{"compound": "cyclo[CH2CH2CH2CH2CHCH] adsorbed on Si/Ti-terminated C54-TiSi2(131) (axes a < b < c)", "method": "detailed balance with unit sticking on rev-vdW-DF2", "remark": "this method missed its lab check on binding energies", "log10 k_des (s⁻¹) at 200 °C": 6.1, "log10 k_des (s⁻¹) at 300 °C": 8.2, "log10 k_des (s⁻¹) at 400 °C": 9.6}